First-principles data

bare α-Al2O3(0001), surface Al atom (bonded to 3 O, and to Br of the adsorbate; 0.5 Å above the adsorbate-free surface's top heavy atom) beside reacted HBr (split into Br (on Al) and H (on O)), coverage 0.73 per nm² / HSE06 ΔSCF on r2SCAN+rVV10 geometries (remark: its lab check passed, but had no case like this; other products may be lower) / ΔBE(Al 2p3/2) vs. the substrate peak 0.06 eV